First-principles data

Calculations on the reaction Si-CH3 + HBr → Si-Br + CH4 of one molecule with one Si-CH3 bond in organosilicate glass (SiCOH) with CH3/Si = 1 (Si₂₂C₂₂O₃₃H₆₆ model) (lowest found in a search over such bonds) with r²SCAN+rVV10 (remark: this method missed its lab check on reaction energies; the glass is a bond-switching model) yield a reaction energy E_rxn (w.r.t. the isolated molecule and bare glass, by-product outgassed, negative if downhill) of -1.20 eV.